Calculated properties

We ran r2SCAN+U on the (001) surface plane of monoclinic WMnYRbO6 [No. 4] and found that its specific surface energy is 0.43 J/m2.
When the (013) surface plane of orthorhombic CuCo2Ge2 [No. 51] is calculated with r2SCAN meta-GGA, the specific surface energy is 1.54 J/m2.
When the (010) surface plane of monoclinic FeAs3O9 [No. 9] is calculated with r2SCAN+U, the specific surface energy is 1.22 J/m2.
We ran r2SCAN+rVV10 on the (021) surface plane of orthorhombic Sn2Sr4Se9 [No. 55] and found that its specific surface energy is 0.49 J/m2.
We ran DFT-LDA on the (11-1) surface of La2Ir2Si [C2/c] and found that its specific surface energy is 1.18 J/m2.
When the (10-11) surface plane of rhombohedral Ti8O13 [No. 148] is calculated with r2SCAN+rVV10, the specific surface energy is 1.13 J/m2.
When the (010) surface plane of M'-type lutetium tantalate is calculated with r2SCAN meta-GGA, the specific surface energy is 0.80 J/m2.
When the (13-3) surface plane of monoclinic Al2GaP3 [No. 9] is calculated with r2SCAN+rVV10, the specific surface energy is 1.14 J/m2.
We ran r2SCAN meta-GGA on the (001) surface of Mg2Zr2Ti [I4/mmm] and found that its specific surface energy is 0.95 J/m2.
When the (11-20) surface plane of hexagonal Zn5Au [No. 189] is calculated with r2SCAN meta-GGA, the specific surface energy is 0.80 J/m2.
We ran r2SCAN meta-GGA on the (510) surface plane of monoclinic W4Nb [No. 12] and found that its specific surface energy is 3.29 J/m2.
We ran r2SCAN+rVV10 on the (010) surface of Na3ZrNbSi3O12 [Cc] (remark: perhaps lowered by a distortion) and found that its specific surface energy is 1.50 J/m2.